DFT results

IrTa$_{2}$Si$_{2}$ in C2/m by r2SCAN -> reflectance (λ = 450 nm) 49 %, reflectance (λ = 550 nm) 52 %, reflectance (λ = 633 nm) 53 %, reflectance (λ = 650 nm) 53 %
PtNiMg$_{2}$ in Fm$\bar{3}$m by r2SCAN -> PDOS(E$_{F}$) of nickel 3d orbitals per eV per atom of Ni 0.55, PDOS(E$_{F}$) of platinum 5d orbitals per eV per atom of Pt 0.17